Calculated properties

Compound, Case, Functional, Remark, Result
amorphous ZrO2 on amorphous Al2O3, "interstitial H (charge -1; 5.2 Å into the amorphous ZrO2 from the interface; nearest its centre are H at 0.0 Å, Zr at 2.0 Å and Zr at 2.0 Å) in a stack", PBEsol on HSE06 geometries, atoms' shifts narrowly missed their lab check; one small model of the interface; includes a wider rearrangement of the stack, initial-state O 1s binding-energy shift caused by the defect (one atom 3.4 Å from the defect's centre) -0.09 eV; initial-state Zr 3d binding-energy shift caused by the defect (mean over 2 atoms 3.5 Å from the defect's centre) -0.03 eV; initial-state Zr 3d binding-energy shift caused by the defect (one atom 3.6 Å from the defect's centre) -0.04 eV
HfO2/SiO2/Si0.75Ge0.25(001) (channel strained to Si), "Si dangling bond (backed by one Ge, one O and one Si) with added CH3 (charge 0; 0.2 Å into the amorphous SiO2 from the Si0.75Ge0.25/SiO2 interface at the channel's upper face; nearest its centre are C at 0.2 Å, H at 1.1 Å and H at 1.2 Å) in a stack", PBEsol on HSE06 geometries, atoms' shifts narrowly missed their lab check; one small model of the interface; the alloy is an ordered stand-in, initial-state O 1s binding-energy shift caused by the defect (one atom 3.4 Å from the defect's centre) 0.08 eV; initial-state Si 2p binding-energy shift caused by the defect (one atom 3.5 Å from the defect's centre) 0.03 eV; initial-state Si 2p binding-energy shift caused by the defect (mean over 4 atoms 3.6 Å from the defect's centre) 0.04 eV; initial-state Si 2p binding-energy shift caused by the defect (mean over 2 atoms 3.8 Å from the defect's centre) 0.00 eV; initial-state Si 2p binding-energy shift caused by the defect (one atom 3.9 Å from the defect's centre) 0.01 eV; initial-state O 1s binding-energy shift caused by the defect (one atom 4.0 Å from the defect's centre) 0.03 eV
monoclinic HfO2(001) between Ti3AlC(001) electrodes, "N on O's site (1.7 Å into the monoclinic HfO2(001) from the electrode's outer plane; nearest its centre are N at 0.0 Å, Al at 1.9 Å and Hf at 2.0 Å) in a stack", PBEsol on r2SCAN geometries, atoms' shifts narrowly missed their lab check; one small model of the interface; atoms move off their sites; the stack's own moments are left out, "initial-state O 1s binding-energy shift caused by the defect (one atom 3.3 Å from the defect's centre, the lower in value of 2 sorts there) -0.10 eV; initial-state O 1s binding-energy shift caused by the defect (one atom 3.3 Å from the defect's centre, the higher in value of 2 sorts there) 0.03 eV; initial-state O 1s binding-energy shift caused by the defect (mean over 2 atoms 3.4 Å from the defect's centre) -0.15 eV; initial-state Ti 2p binding-energy shift caused by the defect (one atom 3.5 Å from the defect's centre) 0.11 eV; initial-state Al 2p binding-energy shift caused by the defect (one atom 3.6 Å from the defect's centre) -0.09 eV; initial-state O 1s binding-energy shift caused by the defect (one atom 3.6 Å from the defect's centre) 0.22 eV"
a-Al2O3/(-201) β-Ga2O3 heterostructure, "interstitial H (charge +1; 4.0 Å into the β-Ga2O3 from the interface; nearest its centre are H at 0.0 Å, O at 1.0 Å and O at 2.3 Å) in a stack", PBEsol on HSE06 geometries, atoms' shifts narrowly missed their lab check; one small model of the interface; the glass has partly ordered, initial-state O 1s binding-energy shift caused by the defect (one atom 3.1 Å from the defect's centre) 0.64 eV; initial-state O 1s binding-energy shift caused by the defect (one atom 3.2 Å from the defect's centre) 0.32 eV; initial-state Ga 2p binding-energy shift caused by the defect (one atom 3.2 Å from the defect's centre) 0.35 eV
amorphous SiO2 with a monoclinic HfO2(001) overlayer, "O vacancy (charge -2; 3.5 Å into the monoclinic HfO2 from the interface; nearest its centre are Hf at 1.8 Å, Hf at 1.9 Å and Hf at 2.0 Å) in a stack", PBEsol on HSE06 geometries, atoms' shifts narrowly missed their lab check; one small model of the interface, initial-state O 1s binding-energy shift caused by the defect (one atom 2.8 Å from the defect's centre) -0.41 eV; initial-state O 1s binding-energy shift caused by the defect (mean over 3 atoms 2.9 Å from the defect's centre) -0.36 eV; initial-state O 1s binding-energy shift caused by the defect (one atom 3.1 Å from the defect's centre) -0.48 eV; initial-state O 1s binding-energy shift caused by the defect (one atom 3.2 Å from the defect's centre) -0.76 eV; initial-state Hf 4f binding-energy shift caused by the defect (one atom 3.2 Å from the defect's centre) -0.65 eV; initial-state O 1s binding-energy shift caused by the defect (one atom 3.3 Å from the defect's centre) -0.45 eV
GeO2/Ge(001) interface, "interstitial H (charge -1; 0.1 Å into the amorphous GeO2 from the interface; nearest its centre are H at 0.0 Å, Ge at 1.5 Å and O at 2.2 Å) in a stack", PBEsol on HSE06 geometries, atoms' shifts narrowly missed their lab check; one small model of the interface; includes a wider rearrangement of the stack; atoms move off their sites, "initial-state O 1s binding-energy shift caused by the defect (one atom 4.0 Å from the defect's centre, the lower in value of 2 sorts there) -0.68 eV; initial-state O 1s binding-energy shift caused by the defect (one atom 4.0 Å from the defect's centre, the higher in value of 2 sorts there) -0.18 eV; initial-state Ge 2p binding-energy shift caused by the defect (one atom 4.1 Å from the defect's centre) -0.18 eV"
Al2O3/4H-SiC(0001), "O vacancy (charge +2; 2.1 Å into the amorphous Al2O3 from the interface at the C face (000-1) of 4H-SiC; nearest its centre are Al at 1.7 Å, O at 1.9 Å and Al at 2.0 Å) in a stack", PBEsol on HSE06 geometries, atoms' shifts narrowly missed their lab check; one small model of the interface; includes a wider rearrangement of the stack, initial-state O 1s binding-energy shift caused by the defect (one atom 2.6 Å from the defect's centre) 0.79 eV; initial-state Al 2p binding-energy shift caused by the defect (one atom 2.6 Å from the defect's centre) 0.85 eV; initial-state O 1s binding-energy shift caused by the defect (one atom 2.9 Å from the defect's centre) 1.36 eV; initial-state Al 2p binding-energy shift caused by the defect (one atom 2.9 Å from the defect's centre) 0.22 eV; initial-state O 1s binding-energy shift caused by the defect (one atom 3.0 Å from the defect's centre) 0.57 eV; initial-state C 1s binding-energy shift caused by the defect (one atom 3.1 Å from the defect's centre) 1.02 eV
orthorhombic-phase (100) Hf0.5Zr0.5O2 on top of a-SiO2, "O vacancy with added 2 H (charge -2; 0.1 Å into the amorphous SiO2 from the interface; nearest its centre are Si at 1.0 Å, H at 1.4 Å and H at 1.5 Å) in a stack", PBEsol on HSE06 geometries, atoms' shifts narrowly missed their lab check; one small model of the interface; the alloy is an ordered stand-in, "initial-state O 1s binding-energy shift caused by the defect (one atom 3.6 Å from the defect's centre, the lower in value of 2 sorts there) -0.67 eV; initial-state O 1s binding-energy shift caused by the defect (one atom 3.6 Å from the defect's centre, the higher in value of 2 sorts there) -0.51 eV; initial-state O 1s binding-energy shift caused by the defect (one atom 3.7 Å from the defect's centre) -0.71 eV; initial-state O 1s binding-energy shift caused by the defect (one atom 3.8 Å from the defect's centre) -0.48 eV; initial-state O 1s binding-energy shift caused by the defect (one atom 3.9 Å from the defect's centre, the lower in value of 2 sorts there) -0.47 eV; initial-state O 1s binding-energy shift caused by the defect (one atom 3.9 Å from the defect's centre, the higher in value of 2 sorts there) -0.38 eV"
ZrO2/SiO2 on a (001)-oriented silicon substrate, "interstitial H (charge +1; 1.0 Å into the amorphous SiO2 from the Si/SiO2 interface at the channel's upper face; nearest its centre are H at 0.0 Å, O at 1.0 Å and O at 1.7 Å) in a stack", PBEsol on HSE06 geometries, atoms' shifts narrowly missed their lab check; one small model of the interface, "initial-state O 1s binding-energy shift caused by the defect (one atom 1.0 Å from the defect's centre) 2.30 eV; initial-state O 1s binding-energy shift caused by the defect (one atom 1.7 Å from the defect's centre) 0.98 eV; initial-state Si 2p binding-energy shift caused by the defect (one atom 2.3 Å from the defect's centre, the lower in value of 2 sorts there) 0.38 eV; initial-state Si 2p binding-energy shift caused by the defect (one atom 2.3 Å from the defect's centre, the higher in value of 2 sorts there) 0.85 eV; initial-state O 1s binding-energy shift caused by the defect (one atom 2.4 Å from the defect's centre) 0.66 eV; initial-state Si 2p binding-energy shift caused by the defect (one atom 2.4 Å from the defect's centre) 0.81 eV"
orthorhombic Hf0.5Zr0.5O2 between TiN(111) electrodes, "O vacancy (4.4 Å into the orthorhombic Hf0.5Zr0.5O2 from the electrode's outer plane that the polarization points towards; nearest its centre are Hf at 1.6 Å, Zr at 1.9 Å and Hf at 2.0 Å) in a stack", PBEsol on r2SCAN geometries, atoms' shifts narrowly missed their lab check; one small model of the interface; the stack's own moments are left out, "initial-state O 1s binding-energy shift caused by the defect (one atom 2.8 Å from the defect's centre) 0.26 eV; initial-state O 1s binding-energy shift caused by the defect (one atom 2.9 Å from the defect's centre) 0.05 eV; initial-state O 1s binding-energy shift caused by the defect (one atom 3.0 Å from the defect's centre) 0.14 eV; initial-state O 1s binding-energy shift caused by the defect (one atom 3.1 Å from the defect's centre) 0.19 eV; initial-state O 1s binding-energy shift caused by the defect (one atom 3.2 Å from the defect's centre, the 3rd highest in value of 3 sorts there) -0.38 eV; initial-state O 1s binding-energy shift caused by the defect (one atom 3.2 Å from the defect's centre, the 2nd highest in value of 3 sorts there) -0.17 eV"
non-crystalline Al2O3 layer over a non-crystalline In3GaZn2O8 underlayer, "Al on In's site with added H (charge +1; 6.9 Å into the amorphous In3GaZn2O8 from the interface; nearest its centre are O at 1.0 Å, Al at 1.4 Å and H at 1.4 Å) in a stack", PBEsol on HSE06 geometries, atoms' shifts narrowly missed their lab check; one small model of the interface, initial-state O 1s binding-energy shift caused by the defect (one atom 2.8 Å from the defect's centre) 0.54 eV; initial-state In 3d binding-energy shift caused by the defect (mean over 2 atoms 2.9 Å from the defect's centre) 0.41 eV; initial-state O 1s binding-energy shift caused by the defect (one atom 3.0 Å from the defect's centre) 0.23 eV; initial-state Zn 2p binding-energy shift caused by the defect (one atom 3.2 Å from the defect's centre) 0.25 eV; initial-state O 1s binding-energy shift caused by the defect (one atom 3.3 Å from the defect's centre) 0.13 eV; initial-state In 3d binding-energy shift caused by the defect (one atom 3.3 Å from the defect's centre) 0.26 eV
orthorhombic Hf0.5Zr0.5O2 capacitor with W(001) electrodes and 6.0 excess oxygen atoms per nm², "W vacancy (in the electrode's outer plane that the polarization points towards; nearest its centre are O at 1.4 Å, W at 2.2 Å and O at 2.3 Å) in a stack", PBEsol on r2SCAN geometries, "atoms' shifts narrowly missed their lab check; one small model of the interface; the stack has a lower, rebuilt form; includes a wider rearrangement of the stack; atoms move off their sites", initial-state O 1s binding-energy shift caused by the defect (one atom 1.4 Å from the defect's centre) -0.14 eV; initial-state W 4f binding-energy shift caused by the defect (one atom 2.2 Å from the defect's centre) 0.40 eV; initial-state O 1s binding-energy shift caused by the defect (one atom 2.3 Å from the defect's centre) -0.43 eV; initial-state W 4f binding-energy shift caused by the defect (one atom 2.6 Å from the defect's centre) 0.08 eV; initial-state W 4f binding-energy shift caused by the defect (one atom 2.7 Å from the defect's centre) 0.00 eV; initial-state W 4f binding-energy shift caused by the defect (one atom 2.9 Å from the defect's centre) 0.48 eV
non-crystalline HfO2 layer over a non-crystalline InGa3Zn2O8 underlayer, "interstitial H (charge +1; 5.7 Å into the amorphous HfO2 from the interface; nearest its centre are H at 0.0 Å, O at 1.0 Å and O at 1.8 Å) in a stack", PBEsol on HSE06 geometries, atoms' shifts narrowly missed their lab check; one small model of the interface; includes a wider rearrangement of the stack, initial-state O 1s binding-energy shift caused by the defect (one atom 2.6 Å from the defect's centre) 0.15 eV; initial-state Hf 4f binding-energy shift caused by the defect (one atom 2.7 Å from the defect's centre) 0.28 eV; initial-state O 1s binding-energy shift caused by the defect (one atom 2.7 Å from the defect's centre) 0.31 eV; initial-state O 1s binding-energy shift caused by the defect (one atom 3.1 Å from the defect's centre) 0.19 eV; initial-state Hf 4f binding-energy shift caused by the defect (one atom 3.1 Å from the defect's centre) 0.13 eV; initial-state Hf 4f binding-energy shift caused by the defect (one atom 3.2 Å from the defect's centre) 0.17 eV
amorphous Al2O3 on amorphous InGa3Zn2O8, "O vacancy (charge +2; 0.2 Å into the amorphous InGa3Zn2O8 from the interface; nearest its centre are O at 1.9 Å, O at 2.2 Å and Al at 2.2 Å) in a stack", PBEsol on HSE06 geometries, atoms' shifts narrowly missed their lab check; one small model of the interface; includes a wider rearrangement of the stack, initial-state O 1s binding-energy shift caused by the defect (one atom 1.9 Å from the defect's centre) 0.01 eV; initial-state O 1s binding-energy shift caused by the defect (one atom 2.2 Å from the defect's centre) 0.36 eV; initial-state Al 2p binding-energy shift caused by the defect (one atom 2.2 Å from the defect's centre) 0.22 eV; initial-state Al 2p binding-energy shift caused by the defect (one atom 2.4 Å from the defect's centre) 0.20 eV; initial-state Ga 2p binding-energy shift caused by the defect (one atom 2.4 Å from the defect's centre) 0.34 eV; initial-state O 1s binding-energy shift caused by the defect (one atom 2.5 Å from the defect's centre) 0.38 eV
HfO2/SiO2 on Si(001), "O vacancy (charge +2; 3.5 Å into the amorphous HfO2 from the SiO2/HfO2 interface nearest the channel's upper face; nearest its centre are O at 0.3 Å, Hf at 2.1 Å and Hf at 2.2 Å) in a stack", PBEsol on HSE06 geometries, atoms' shifts narrowly missed their lab check; one small model of the interface; atoms move off their sites; the defect has rebonded away from its first site, "initial-state O 1s binding-energy shift caused by the defect (one atom 2.8 Å from the defect's centre, the 3rd highest in value of 3 sorts there) 0.06 eV; initial-state O 1s binding-energy shift caused by the defect (one atom 2.8 Å from the defect's centre, the 2nd highest in value of 3 sorts there) 0.18 eV; initial-state O 1s binding-energy shift caused by the defect (one atom 2.8 Å from the defect's centre, the highest in value of 3 sorts there) 0.34 eV; initial-state O 1s binding-energy shift caused by the defect (one atom 3.0 Å from the defect's centre) 0.18 eV; initial-state O 1s binding-energy shift caused by the defect (one atom 3.1 Å from the defect's centre, the lower in value of 2 sorts there) 0.08 eV; initial-state O 1s binding-energy shift caused by the defect (one atom 3.1 Å from the defect's centre, the higher in value of 2 sorts there) 0.14 eV"
SiO2/strained-Si0.5Ge0.5(001) (in-plane lattice constant of Si), "Si dangling bond (backed by two Si and one Ge, a centre of the Pb family) (charge 0; spin moment 1 μB; 0.9 Å into the Si0.5Ge0.5 from the interface; nearest its centre are Si at 0.0 Å, Si at 2.3 Å and Si at 2.3 Å) in a stack", PBEsol on HSE06 geometries, atoms' shifts narrowly missed their lab check; one small model of the interface; the alloy is an ordered stand-in, initial-state O 1s binding-energy shift caused by the defect (one atom 4.0 Å from the defect's centre) -0.03 eV; initial-state O 1s binding-energy shift caused by the defect (one atom 4.1 Å from the defect's centre) -0.03 eV; initial-state Si 2p binding-energy shift caused by the defect (one atom 4.1 Å from the defect's centre) -0.02 eV; initial-state O 1s binding-energy shift caused by the defect (one atom 4.3 Å from the defect's centre) -0.02 eV
non-crystalline Al2O3 layer over a non-crystalline InGaZn4O7 underlayer, "interstitial O (charge 0; 1.4 Å into the amorphous Al2O3 from the interface; nearest its centre are O at 0.0 Å, Al at 1.7 Å and Al at 1.8 Å) in a stack", PBEsol on HSE06 geometries, atoms' shifts narrowly missed their lab check; one small model of the interface; includes a wider rearrangement of the stack; atoms move off their sites, "initial-state O 1s binding-energy shift caused by the defect (one atom 2.7 Å from the defect's centre, the 2nd highest in value of 3 sorts there) 0.03 eV; initial-state O 1s binding-energy shift caused by the defect (one atom 2.7 Å from the defect's centre, the highest in value of 3 sorts there) 1.81 eV; initial-state O 1s binding-energy shift caused by the defect (one atom 2.8 Å from the defect's centre, the lower in value of 2 sorts there) -0.04 eV; initial-state O 1s binding-energy shift caused by the defect (one atom 2.8 Å from the defect's centre, the higher in value of 2 sorts there) 2.97 eV; initial-state O 1s binding-energy shift caused by the defect (one atom 3.0 Å from the defect's centre) 0.19 eV; initial-state O 1s binding-energy shift caused by the defect (one atom 3.1 Å from the defect's centre, the lower in value of 2 sorts there) -0.09 eV"
Al2O3 on Al0.25Ga0.75N(0001), "O vacancy (charge +2; 1.7 Å into the amorphous Al2O3 from the interface at the N face (000-1) of Al0.25Ga0.75N; nearest its centre are O at 1.4 Å, Al at 1.9 Å and Al at 2.1 Å) in a stack", PBEsol on HSE06 geometries, atoms' shifts narrowly missed their lab check; one small model of the interface; the glass has partly ordered; includes a wider rearrangement of the stack, initial-state O 1s binding-energy shift caused by the defect (one atom 3.3 Å from the defect's centre) 1.22 eV; initial-state Al 2p binding-energy shift caused by the defect (one atom 3.3 Å from the defect's centre) 1.44 eV; initial-state Al 2p binding-energy shift caused by the defect (one atom 3.4 Å from the defect's centre) 1.09 eV; initial-state O 1s binding-energy shift caused by the defect (one atom 3.4 Å from the defect's centre) 0.47 eV
a-Al2O3 between two TaN(001) contacts (4.8 extra O/nm²), "F on O's site (2.1 Å into the amorphous Al2O3 from the electrode's outer plane; nearest its centre are F at 0.0 Å, Al at 1.9 Å and Ta at 2.2 Å) in a stack", PBEsol on r2SCAN geometries, "atoms' shifts narrowly missed their lab check; one small model of the interface; the stack has a lower, rebuilt form", "initial-state O 1s binding-energy shift caused by the defect (mean over 2 atoms 2.8 Å from the defect's centre, the higher in value of 2 sorts there) 0.08 eV; initial-state N 1s binding-energy shift caused by the defect (one atom 2.9 Å from the defect's centre, the lower in value of 2 sorts there) 0.05 eV; initial-state N 1s binding-energy shift caused by the defect (one atom 2.9 Å from the defect's centre, the higher in value of 2 sorts there) 0.13 eV; initial-state O 1s binding-energy shift caused by the defect (one atom 2.9 Å from the defect's centre) 0.10 eV; initial-state N 1s binding-energy shift caused by the defect (one atom 3.0 Å from the defect's centre) -0.01 eV; initial-state O 1s binding-energy shift caused by the defect (one atom 3.0 Å from the defect's centre) 0.01 eV"
non-crystalline Al2O3 layer over a non-crystalline InGaZnO4 underlayer, "O vacancy with added 2 F (charge 0; 2.3 Å into the amorphous Al2O3 from the interface; nearest its centre are F at 1.0 Å, F at 1.3 Å and Al at 1.6 Å) in a stack", PBEsol on HSE06 geometries, atoms' shifts narrowly missed their lab check; one small model of the interface, "initial-state O 1s binding-energy shift caused by the defect (one atom 2.7 Å from the defect's centre) 0.10 eV; initial-state O 1s binding-energy shift caused by the defect (one atom 2.9 Å from the defect's centre) -0.25 eV; initial-state O 1s binding-energy shift caused by the defect (one atom 3.0 Å from the defect's centre, the 3rd highest in value of 3 sorts there) -0.36 eV; initial-state O 1s binding-energy shift caused by the defect (one atom 3.0 Å from the defect's centre, the 2nd highest in value of 3 sorts there) 0.09 eV; initial-state O 1s binding-energy shift caused by the defect (one atom 3.0 Å from the defect's centre, the highest in value of 3 sorts there) 0.22 eV; initial-state O 1s binding-energy shift caused by the defect (one atom 3.3 Å from the defect's centre) 0.14 eV"